| Compound | Case | Theory | Remark | Result |
|---|---|---|---|---|
| gaseous Al(allyl)Me2 | - | PBE0-D3(BJ) | - | magnitude of the dipole moment 0.71 D; highest occupied molecular orbital eigenvalue, ε_HOMO -6.56 eV; calculated H-L gap 5.97 eV; vibrational zero-point energy 370.7 kJ/mol; S⦵(298 K) 398 J/(mol K); harmonic frequency of the strongest IR band 900 cm^-1 |
| gaseous AlH2(NEtMe) | - | PBE0-D3(BJ) | - | magnitude of the dipole moment 1.05 D; highest occupied molecular orbital eigenvalue, ε_HOMO -6.46 eV; calculated H-L gap 5.60 eV; vibrational zero-point energy 326.3 kJ/mol; S⦵(298 K) 354 J/(mol K); harmonic frequency of the strongest IR band 1928 cm^-1 |
| gaseous GaCl2(OtBu) | name: (tert-butoxo)dichlorogallium | ωB97M-V without VV10//ωB97X-D3(BJ) | - | magnitude of the dipole moment 2.38 D |
| gaseous CoCp(CO)(N2) | name: carbonyl(cyclopentadienyl)(dinitrogen)cobalt | ωB97M-V without VV10//ωB97X-D3(BJ) | a ground state's spin is unsure | magnitude of the dipole moment 1.45 D |